Simulation summary

1. orthorhombic Ba5Pt2In (space group #69): DFT-PBEsol unit-cell parameter a 11.99 Å, cell parameter along the b axis 12.01 Å, unit-cell parameter c 15.73 Å
2. RhAl3 (space group P63/mmc): OFR2 DOS within ~0.2 eV of E_F 0.193 states/eV per atom